| Formula | Space group | Case | Theory | Calculated electronic band gap [eV] | experiment |
|---|---|---|---|---|---|
| (1 1 0) TaFe surface | Pm3̄m | 6.4-Å-thick slab | r²SCAN | 0.00 | - |
| SrCuPtGe₂ | I4̄m2 | - | r2SCAN+SOC | 0.00 | - |
| (112̄0) 15R-zinc sulfide surface | - | 7.6-Å-thick slab | LDA | 2.49 | bulk ZnS (phase not stated): band gap = 3.8 eV (direct) |
| MnCoTe₂ | P4̄m2 | freestanding sheet, 3 ML | HSE06 | 0.00 | - |
| (0 0 1) ordered In₀.₅Al₀.₅Se surface | C2/c | 12.3-Å-thick slab | HSE06 | 1.64 | - |
| V₃Ru | Fm3̄m | - | r²SCAN | 0.00 | - |
| (1 1 0) CaMg₄La₅ surface | P4/mmm | 8.3-Å-thick slab | HSE06 | 0.00 | - |
| K2SCl4Br2 | I4/m | (101) surface, 5.7 Å film | HSEsol | 3.02 | - |
| (1 1 0) Nb₅Ru surface | P4/mmm | 4.5-Å-thick slab | HISS | 0.00 | - |
| Y₃RhGa₃Sn₂ | P6̄2m | - | HSE06 | 0.00 | - |
| Fe₅Pt₄Pd | P2/m | - | HSE12s | 0.00 | - |
| ordered Cd₀.₁Hg₀.₃Zn₀.₆S | Pm | - | HSE06 | 1.79 | - |